At the HSE06 on r²SCAN geometries level, an In atom (bonded to 4 O; 2.59 Å from the defect) at interstitial H (charge -1; as a hydroxyl; nearest metals Ga at 2.3 Å, In at 2.6 Å, In at 2.7 Å, Ga at 2.7 Å and Ga at 2.7 Å) in a-InGaO (In:Ga = 1:1) (remark: such values missed their lab check, which had only other elements; a learned potential made the glass; metals trap two of the electrons, and in HSE06 such forms are almost never as stable as charge +1; includes a lasting rearrangement of the glass) shows a ¹¹⁵In quadrupole coupling C_Q (eQV_zz/h) of -187 MHz.

At the PBEsol ΔSCF on r²SCAN+rVV10 geometries level, a Hf atom (in C9H24HfN3; bonded to 3 N, and to O of the surface) of the adsorbed product of the step Hf(NEtMe)4 → Hf(NEtMe)3* + NEtMe* on bare α-quartz SiO2(0001), closed by siloxane bridges (coverage 0.70 per nm²) (remark: its lab check passed, but had no case like this; its calibration, in a metal, may not carry over; the product may have lower forms; less sure for a transition metal in a compound) shows a Hf 4f7/2 core ionization energy (relative to the vacuum level of the surface with no adsorbate, calibrated using one experimental peak) of 20.37 eV.

According to ωB97X-D3(BJ), gaseous CoCp(CO)(CNMe) (name: carbonyl(cyclopentadienyl)(methyl isocyanide)cobalt) has a minimum center–ligand bond length r(Co–C) of 1.736 Å, a longest Co–C distance from the central atom to a ligand of 2.115 Å, a bond angle ∠(C–Co–C) of 93 deg, a C-Co-Cp angle (min.) of 132 deg and a largest C–Co–Cg angle (Cg = Cp ring centroid) of 135 deg.

According to GGA-PBEsol, the band of the Si-O stretch of OH bonded to Hf and Si (2 modes per cell) at the reacting site after the step O-H* + HfCl4 → O-HfCl3* + HCl on 4H-SiC(0001):OH (1 OH per top Si) (1.0 nm² supercell) (remark: an idealized termination; the product may have lower forms) has an avg. bond length (stretching bonds) of 1.705 Å.

At the rev-vdW-DF2 level, δ-Ni2Si(100), Ni termination, with S in a subsurface interstitial site (in the b < a < c setting, S surface density 1.9 atoms/nm², most stable site at depth d, 2.15 Å ≤ d ≤ 4.3 Å) (remark: this method missed its lab check on pure metals; the clean slab may be magnetic; a host atom moved far off its site; metastable, as a structure with a displaced host atom lies over 1 eV lower) shows an energy change on absorbing S from H2S(g) and releasing H2(g) (negative if energetically favourable) of 3.73 eV.

At the optB86b-vdW on r²SCAN geometries level, dissolved Li in HfB2 (P6/mmm) (rich limits set by the pure elements or spontaneous vacancies, ignoring other compounds) (remark: not checked against measurements; may not be converged with the cell's size; this route is in doubt) shows an equilibrium interstitial diffusion activation energy Q in the Hf-rich limit, measured from its lowest-energy site of 4.67 eV and an equilibrium interstitial diffusion activation energy Q in the B-rich limit, measured from its lowest-energy site of 7.80 eV.

At the r²SCAN level, the 14 O atoms (those within 4 Å of the defect) at an O vacancy holding one H (charge +1; as H on metal; the missing O was bonded to 1 In and 2 Zn; nearest metals Zn at 1.9 Å, In at 1.9 Å, Zn at 2.4 Å, In at 3.4 Å and In at 3.5 Å) in a-InZnO (In:Zn = 2:1) (remark: not checked against measurements; a learned potential made the glass; without the cell's charged background, about 0.2 eV higher per unit of positive charge) shows a mean initial-state ΔE_B(O 1s) relative to the same atoms with no defect of 0.02 eV.

According to r²SCAN, Sc on Zn's site in MgZn7Se8 (F-43m) (an ordered alloy, on the 4b site with 4 Se neighbours at a mean 2.47 Å) has a Bader charge of the Sc atom in charge state +1 of 1.79 e.